Calculated properties

Within transition-state theory on RPBE with PBEsol's prefactor, a single Fe adatom at a square-microfacet (A-type) step on the Pd(111) surface (remark: the same calculation in r2SCAN+rVV10 missed its lab check on barriers; the adatom is metastable, as it's lower once it enters or rearranges the surface; the slab's magnetism may be an artefact) is found to have a step-edge diffusion hop rate per path along the lower side of the step at 25 °C of 1700 s⁻¹, a step-edge diffusion hop rate per path along the lower side of the step at 100 °C of 140000 s⁻¹, a step-edge diffusion hop rate per path along the lower side of the step at 250 °C of 2e+07 s⁻¹ and a step-edge diffusion hop rate per path along the lower side of the step at 400 °C of 3.3e+08 s⁻¹.
Within transition-state theory on r2SCAN+rVV10 with RPBE's prefactor, a Zn monomer at a close-packed step on Ni(100) (remark: this method missed its lab check on barriers) is found to have a step-edge diffusion hop rate per path along the lower side of the step at 25 °C of 1.5e+06 s⁻¹, a step-edge diffusion hop rate per path along the lower side of the step at 100 °C of 2.8e+07 s⁻¹, a step-edge diffusion hop rate per path along the lower side of the step at 250 °C of 7.8e+08 s⁻¹ and a step-edge diffusion hop rate per path along the lower side of the step at 400 °C of 5e+09 s⁻¹.
an isolated Ru adatom at the B-type step (triangular microfacet) on Ag(111) was studied in transition-state theory on PBEsol with r2SCAN+rVV10's prefactor (remark: the same calculation in r2SCAN+rVV10 missed its lab check on barriers; the adatom is metastable, as it's lower once it enters or rearranges the surface), where its step-edge diffusion hop rate per path along the lower side of the step at 25 °C equals 8000 s⁻¹, its step-edge diffusion hop rate per path along the lower side of the step at 100 °C equals 400000 s⁻¹, its step-edge diffusion hop rate per path along the lower side of the step at 250 °C equals 3.4e+07 s⁻¹ and its step-edge diffusion hop rate per path along the lower side of the step at 400 °C equals 4.1e+08 s⁻¹.
a single Au adatom at an A step (with a square microfacet) of Rh(111) was studied in transition-state theory on r2SCAN+rVV10 with PBEsol's prefactor (remark: this method missed its lab check on barriers; the slab's magnetism may be an artefact), where its step-edge diffusion hop rate per path along the lower side of the step at 25 °C equals 400000 s⁻¹, its step-edge diffusion hop rate per path along the lower side of the step at 100 °C equals 9.2e+06 s⁻¹, its step-edge diffusion hop rate per path along the lower side of the step at 250 °C equals 3.4e+08 s⁻¹ and its step-edge diffusion hop rate per path along the lower side of the step at 400 °C equals 2.5e+09 s⁻¹.
Within transition-state theory on r2SCAN+rVV10, an isolated Pt adatom at a close-packed step of the Pt(100) surface (remark: this method missed its lab check on barriers; the program warned about an electronic state) is found to have a step-edge diffusion hop rate per path along the lower side of the step at 25 °C of 2.1 s⁻¹, a step-edge diffusion hop rate per path along the lower side of the step at 100 °C of 580 s⁻¹, a step-edge diffusion hop rate per path along the lower side of the step at 250 °C of 360000 s⁻¹ and a step-edge diffusion hop rate per path along the lower side of the step at 400 °C of 1.3e+07 s⁻¹.
a Zr monomer at a close-packed step on Ir(100) was studied in transition-state theory on r2SCAN+rVV10 (remark: this method missed its lab check on barriers), where its step-edge diffusion hop rate per path along the lower side of the step at 25 °C equals 14 s⁻¹, its step-edge diffusion hop rate per path along the lower side of the step at 100 °C equals 2700 s⁻¹, its step-edge diffusion hop rate per path along the lower side of the step at 250 °C equals 1.1e+06 s⁻¹ and its step-edge diffusion hop rate per path along the lower side of the step at 400 °C equals 3.2e+07 s⁻¹.
Within transition-state theory on PBEsol with r2SCAN+rVV10's prefactor, a single Zn adatom at a B step (with a triangular microfacet) of Al(111) (remark: the same calculation in r2SCAN+rVV10 missed its lab check on barriers) is found to have a step-edge diffusion hop rate per path along the lower side of the step at 25 °C of 1.8e+07 s⁻¹, a step-edge diffusion hop rate per path along the lower side of the step at 100 °C of 1.9e+08 s⁻¹, a step-edge diffusion hop rate per path along the lower side of the step at 250 °C of 3e+09 s⁻¹ and a step-edge diffusion hop rate per path along the lower side of the step at 400 °C of 1.3e+10 s⁻¹.
an isolated Zn adatom at the B-type step (triangular microfacet) on Au(111) was studied in transition-state theory on PBEsol with r2SCAN+rVV10's prefactor (remark: the same calculation in r2SCAN+rVV10 missed its lab check on barriers), where its step-edge diffusion hop rate per path along the lower side of the step at 25 °C equals 5e+09 s⁻¹, its step-edge diffusion hop rate per path along the lower side of the step at 100 °C equals 1.6e+10 s⁻¹ and its step-edge diffusion hop rate per path along the lower side of the step at 250 °C equals 6.4e+10 s⁻¹.